Computed values

rhombohedral Li4Pm2TlAl(11-20) surface (R-3m) was studied in r²SCAN, where its surface energy σ equals 0.93 J m⁻². monoclinic Co3NiAlSi3(010) surface (P21) (treated as non-magnetic) was studied in r²SCAN, where its surface energy σ equals 2.09 J m⁻². Within r²SCAN+rVV10, the (110) surface of ZnCoSe2 (P-4m2) (remark: may be polar) is found to have a surface energy σ of 1.14 J m⁻². O3-type NaCrS2(10-17) surface was studied in r²SCAN, where its surface energy σ equals 0.63 J m⁻². monoclinic Fe4Co3Ni(114) surface (P2/m) was studied in r²SCAN, where its surface energy σ equals 2.53 J m⁻². hexagonal LuScVFe3(0001) surface (P63mc) was studied in r²SCAN, where its surface energy σ equals 2.01 J m⁻². Within r²SCAN, monoclinic YCoSi2(013) surface (P21/m) is found to have a surface energy σ of 1.56 J m⁻². Within r²SCAN, the (210) surface of CuAl2PN4 (Pnma) is found to have a surface energy σ of 1.75 J m⁻². Within r²SCAN, fcc PrH3(331) surface is found to have a surface energy σ of 0.67 J m⁻². orthorhombic Mn3B4(121) surface (Immm) was studied in r²SCAN, where its surface energy σ equals 2.21 J m⁻². The (31-1) surface of Ca2Ru3O8 (C2/m) was studied in r²SCAN, where its surface energy σ equals 1.11 J m⁻². Within r²SCAN, tetragonal Lu2TiTa2Ru10Sn5(118) surface (I4/mmm) is found to have a surface energy σ of 2.15 J m⁻². orthorhombic MnCu2(010) surface (Cmme) was studied in r²SCAN, where its surface energy σ equals 1.73 J m⁻². Within r²SCAN+rVV10, the (102) surface of BaMn2Te2S (Pmmn) is found to have a surface energy σ of 0.56 J m⁻². orthorhombic CrCoSi(210) surface (Pnma) was studied in r²SCAN, where its surface energy σ equals 2.31 J m⁻². tetragonal SrAg2S2(110) surface (I41/amd) was studied in r²SCAN, where its surface energy σ equals 0.57 J m⁻². Within r²SCAN, tetragonal Nb2V5CrBeB4(103) surface (P4/mcc) (treated as non-magnetic) is found to have a surface energy σ of 3.19 J m⁻². The (001) surface of MoMn2Co3B3 (Pmma) was studied in r²SCAN, where its surface energy σ equals 2.85 J m⁻². orthorhombic ZnMn2S3(010) surface (Cmc21) was studied in r²SCAN, where its surface energy σ equals 0.59 J m⁻². tetragonal Co2Be(101) surface (I4/mcm) was studied in r²SCAN, where its surface energy σ equals 2.60 J m⁻². orthorhombic ZrTiO4(120) surface (Pca21) was studied in r²SCAN, where its surface energy σ equals 1.40 J m⁻². The (110) surface of ZrSiO4 (I41/amd) was studied in r²SCAN, where its surface energy σ equals 1.41 J m⁻². Within r²SCAN+rVV10, monoclinic Zn3Te2Se(33-1) surface (Cc) is found to have a surface energy σ of 0.47 J m⁻². cubic perovskite CsMgF3(211) surface (alternative termination) was studied in r²SCAN (remark: may be polar), where its surface energy σ equals 1.27 J m⁻².